First-principles data

Crystal, Symmetry, System, Theory, Mean atomic volume [Å3/atom]
InF, #129, spin polarization neglected, r²SCAN+U, 19.9
CrMn₃B₄, #6, -, PBE, 8.3